Simulation summary

## Si(111), with one CH3 on each top Si atom, O atom (in HO2Ru; bonded to Ru) of reacted RuO4 (split into HORu (with H from the slab, on C) and 3 × O (on Si)), coverage 0.87 per nm²
PBEsol ΔSCF on r2SCAN+rVV10 geometries results
remark: its lab check passed, but had no case like this; other products may be lower; less sure, as electrons probably drifted into a level that the hole pulls down
O 1s binding energy (referenced to the vacuum level of the adsorbate-free surface, calibrated to one measured line): 533.94 eV

## short-circuited Rh/o-Hf$_{0.5}$Zr$_{0.5}$O$_2$/Rh heterostructure (polar Pca2_1 phase, all layers (111)-oriented), 6 cation planes thick, ordered alloy, fcc Rh strained to fit the film, abrupt single-domain model, polarization counted from cubic fluorite, with 1/2 O added for each outermost cation at its top interface, polarized toward the top interface
r2SCAN+rVV10 results
remark: not checked against measurements; includes any change in the interface's reconstruction
oxidation energy of the stoichiometric interface (relative to O$_2$ at 0 K, uncorrected): -2.61 eV per O added

## chlorinated rutile TiO2(110), with 2.6 terminal Cl and 2.6 bridging Cl per nm², O atom (bonded to C, and to Ti of the surface) of intact adsorbed HCOOH, coverage 0.87 per nm²
r2SCAN ΔSCF on r2SCAN+rVV10 geometries results
remark: not checked against measurements
chemical shift ΔE$_b$ of the oxygen 1s binding energy relative to oxygen bonded to carbon in HCOOH vapour: -0.10 eV
initial-state contribution to the oxygen 1s chemical shift from oxygen bonded to carbon in HCOOH vapour: 2.14 eV
O 1s BE shift due to final-state effects, referenced to O bound to C in HCOOH vapor: -2.24 eV

## adsorbate-free Mo (110) facet, C atom (in C10H24N3W; bonded to N and 3 C; one of 2 alike) of reacted W(NtBu)2(NMe2)2 (split into C10H24N3W (on Mo) and C2H6N (on Mo)), coverage 0.65 per nm²
r2SCAN on r2SCAN+rVV10 geometries results
remark: other products may be lower
Bader atomic charge q(C) in the electronic ground state: 0.37 e
Bader charge of C with the core hole (hole charge included): -0.70 e
core-hole-induced increase in the adsorbate's Bader electron count (overestimates CT): 0.66
peak-to-peak variation of the initial-state carbon 1s shift among like atoms: 0.09 eV

## m-ZrO$_2$, Se incorporated on the O sublattice (Se$_{O}$), charge +1, spin 1/2, on the O site with 3 Zr at a mean 2.09 Å, about C1 symmetry, nucleus: Se with 2 O at 2.42 to 2.58 Å and 4 Zr at 2.52 to 2.95 Å, part of the defect and with the most spin
PBEsol on HSE06 geometries results
remark: this charge is never the stable one
local spin population from Voronoi analysis: 0.475 electrons

## α-Al$_2$O$_3$ [R$\bar{3}$c], Zr incorporated on the Al sublattice (Zr$_{Al}$), net spin 1 μB at charge 0 and 2 μB at charge -1
HISS results
remark: such values missed their lab check
Franck–Condon relaxation energy in charge state 0 after a vertical transition from charge state -1: 1.18 eV
Huang–Rhys factor on the q = 0 potential energy surface, starting from the q = -1 structure: 15
ħω_eff, charge state q = 0, along the 0/-1 configuration coordinate: 69 meV
Franck–Condon relaxation energy in charge state -1 after a vertical transition from charge state 0: 1.19 eV
Huang–Rhys factor on the q = -1 potential energy surface, starting from the q = 0 structure: 16
ħω_eff, charge state q = -1, along the 0/-1 configuration coordinate: 67 meV

## As substituting for Si at the coincidence interface of Si-terminated CoSi$_2$(111) with bcc Ta(110), one solute atom per 1.22 nm², matched at 5:8 surface cells, rotated by 24.7°, Ta strained by 0.5% and -1.5%
DFT-r2SCAN results
remark: not checked against measurements; an idealized interface, with no sites tried inside the Ta
E$_{seg}$,min (from a substitutional site in bulk CoSi$_2$, negative if bound): -0.34 eV

## Ga diffusion along the (10-11)[1-210] symmetric tilt grain boundary in hcp Ru
RPBE results
remark: the same calculation in r2SCAN missed its lab check
excess energy of Ga on a substitutional site over the most favorable Ga configuration there: 0.00 eV
relative stability of the Ga_Ru–V_Ru pair (energy above the most stable Ga state there): 1.75 eV

## ZnInGaO4 [R3m], interstitial Li, ordered model, charge +1, no free-carrier scattering, 1e20 defects/cm³
r2SCAN + T-matrix and Boltzmann transport results
remark: this method missed its lab check on dopants that give free carriers; the defect's scattering is probably a little low; the real, disordered material conducts heat much less well
phonon thermal conductivity parallel to the c-axis at T = 300 K: 15.9 W m-1 K-1

## cubic OsSi [Pm$\bar{3}$m], free-standing [110] nanowire (d = 0.48 nm), 6 atoms per repeat, as Os3Si3
DFT-r2SCAN results
remark: this method missed its lab check on elements' work functions; partly reconstructed from the ideal cut; counted from a Fermi level inside its gap
work function: 4.56 eV

## H$_{12}$Si$_{108}$ model of a-Si:H with 10% H, reaction Si-Si + HBr → Si-Br + H-Si of one molecule with one Si-Si bond, at one 2.31 Å bond picked as typical, with the attacked Si bonded to 4 Si, and the leaving Si to 4 Si at angles of 100°, 103° and 109° to the bond
r2SCAN on r2SCAN+rVV10 geometries results
remark: the same calculation in r2SCAN+rVV10 missed its lab check on reaction energies; a learned potential made the glass; other bonds change too; some cells of the glass have a lower form; the molecule splits at another bond first; the attacked bond doesn't fully break
energy of the product minus that of the free molecule plus the empty glass: 2.54 eV

## a-GaZnO (Ga:Zn = 1:5), O atom (of a hydroxyl; neighbours Zn at 1.92 Å (which has 4 O), Zn at 2.08 Å (5 O), Zn at 2.09 Å (4 O); H at 1.003 Å; 1.0 Å from the defect) at interstitial H (charge +1; as a hydroxyl; nearest metals Zn at 2.5 Å, Zn at 2.6 Å, Zn at 2.6 Å, Zn at 2.7 Å and Zn at 2.7 Å)
LAK on r2SCAN geometries results
remark: such values missed their lab check; a learned potential made the glass; includes a lasting rearrangement of the glass
¹⁷O NMR quadrupolar coupling parameter C_Q: -4.44 MHz
η (EFG): 0.38